Calculated properties

Y4IrIn [F-43m], rhodium-on-iridium substitution (RhIr), 1 out of 4 / SevenNet-l3i5 (machine-learned potential) / substitution energy 0.15 eV
BeHg3S4 [I-42m], cadmium-on-mercury substitution (CdHg) (site 1 of 2), 1 out of 24 / r2SCAN / substitution energy -1.17 eV
MgLaPd2Ga [I-4m2], Ca substituting for La, 1 in 5 / r2SCAN+SOC (remark: doubtful: it includes the strain energy of another functional's geometry) / substitution energy 0.42 eV
gamma-TiAl, germanium-on-aluminum substitution (GeAl), 1 out of 16 / HSE06 / substitution energy -0.40 eV
In3SbTe2 [P-3m1], P substituting for Te, 1 in 8 / PBEsol / substitution energy 0.77 eV
CdS [Pmmn], chlorine-on-sulfur substitution (ClS) (site 1 of 2), 1 out of 12 / r2SCAN / substitution energy 0.92 eV
Al3N2As [P63mc], zinc-on-aluminum substitution (ZnAl) (next to 4 N), 1 out of 24 / LDA+SOC / substitution energy 0.73 eV
BaNi3Ga2 [P-1], rubidium-on-barium substitution (RbBa), 1 out of 4 / r2SCAN / substitution energy 1.56 eV
Ca2Pd4SnGe3 [P-4m2], As substituting for Ge (4-fold site), 1 in 12 / r2SCAN / substitution energy -0.14 eV
LuScHfO5 [Cmc21], chlorine-on-oxygen substitution (ClO) (site 2 of 5), 1 out of 20 / MACE-MPA-0 (machine-learned potential) / substitution energy 4.11 eV
CuSO4, chlorine-on-oxygen substitution (ClO) (1-fold site) in a sheet, 1 out of 16 / PBEsol (remark: not the ground state) / substitution energy 0.90 eV
AuAl [I4/mcm], Zn substituting for Al, 1 in 16 / WC (remark: doubtful: it includes the strain energy of another functional's geometry) / substitution energy 0.80 eV
wurtzite MgTe [P63mc], phosphorus-on-magnesium substitution (PMg), 1 out of 24 / r2SCAN / substitution energy 4.35 eV
NbPt9Zn2 [P4/mmm], lithium-on-zinc substitution (LiZn), 1 out of 4 / HSE06 / substitution energy 0.16 eV
ordered RhGe0.75Si0.25 [Pm], lead-on-germanium substitution (PbGe) (site 3 of 3), 1 out of 12 / optB88-vdW (remark: doubtful: it includes the strain energy of another functional's geometry) / substitution energy 1.18 eV
TaW2Mo [P4/mmm], scandium-on-tantalum substitution (ScTa), 1 out of 8 / PBEsol / substitution energy 1.00 eV
Y4ScSe7 [Cm], S substituting for Se (site 5 of 7), 1 in 21 / PBEsol / substitution energy -0.39 eV
K2LiGaAs2 [Cmce], Zn substituting for Ga, 1 in 4 / PBEsol / substitution energy 0.75 eV
V [Im-3m], Bi substituting for V, 1 in 32 / r2SCAN / substitution energy 0.46 eV
BSi2P [I-42d], arsenic-on-phosphorus substitution (AsP), 1 out of 16 / PBEsol / substitution energy 0.53 eV
PtBr2I2 [C2/m], sulfur-on-bromine substitution (SBr), 1 out of 10 / PET-OMat-S+D3(BJ) (machine-learned potential) / substitution energy 1.69 eV
cubic Zn3N2, arsenic-on-nitrogen substitution (AsN) (site 2 of 2), 1 out of 16 / PBEsol / substitution energy 1.04 eV
L12 TaRh3 [Pm-3m], iron-on-tantalum substitution (FeTa), 1 out of 8 / PET-OMat-S (machine-learned potential) / substitution energy 2.65 eV
Al4PAs2Sb [Amm2], Te substituting for As, 1 in 12 / PET-OMAD-S (machine-learned potential) / substitution energy 0.14 eV